## BaCo$_{2}$Ge$_{2}$ (barium cobalt germanide) (No. 139), (100) face, 4.0 Å film
r2SCAN results
remark: doubtful: it includes the strain energy of another functional's geometry
γ$_{surf}$: 1.18 J/m²

## HgZn4SeTe4 (R3m), (11-20) surface, 4.3 Å film
r2SCAN results
ionization potential (IP): 5.63 eV

## Pb8Sn2Se6TeS3 (Pm)
PBEsol results
E$_{form}$: -0.50 eV atom⁻¹

## MoInO$_{4}$ (molybdenum indium oxide) (No. 15)
r2SCAN results
E$_{form}$: -1.95 eV atom⁻¹